Calculated properties

At the level of a mean-field microkinetic model on rev-vdW-DF2 (worse than guessing on published processes), thermal ALD of Mo on Mo(110) from Mo((CH3)3CN)2Cl2, then AlH3(N(CH3)3) (doses: 10 Pa for 2 s then 100 Pa for 10 s, with 5 s purges) (remark: this model missed its lab check; the model has no sink for the precursor's carbon, so any that stays limits growth; by-products leave only because the model's crowding weakens their binding; the cycles deposit an excess of the co-reactant's metal, with solid AlN favoured; the co-reactant alone keeps depositing its own metal; not yet steady) shows a net Mo growth per cycle at 200 °C of 0.00 atoms/nm² and a net Mo growth per cycle at 300 °C of 0.069 atoms/nm².